DFT results

HSE06 hybrid DFT run on Ag2ZnSiS4 [Pc] finished: calculated VBM–CBM gap = 2.97 eV [expt.: optical gap = 3.28 eV]
MACE-MPA-0 (machine-learned potential) run on Ge2Si3 [Imma], +1% biaxial strain in the (010) plane finished: E(ε) − E(0) = 2.174 meV/atom, direction-averaged in-plane stress σ_ip (positive for tension) = 1.603 GPa